With r2SCAN+rVV10, we obtain for a Pca2_1 Hf0.5Zr0.5O2 (101) slab in vacuum (8 cation layers) (polar axis: c, ordering: alternate Hf and Zr planes, adsorbate loading per face: 3 HF per 37 Å²) (remark: not checked against measurements; it may have no barrier to the lower form; only metastable) an average cation Bader charge in cation layer 7 (counted from the positive polar surface) of 2.69 e and an average cation Bader charge in cation layer 8 (counted from the positive polar surface) of 2.73 e. With r2SCAN+rVV10, we obtain for a free-standing (101) film of 8 cation layers cut from polar orthorhombic (Pca21) ZrO2 (polar axis c, with 3 × (O replaced by NH) on each face per 37 Å² cell) (remark: not checked against measurements; it may have no barrier to the lower form; only metastable) an average cation Bader charge in cation layer 7 (counted from the positive polar surface) of 2.62 e and an average cation Bader charge in cation layer 8 (counted from the positive polar surface) of 2.52 e.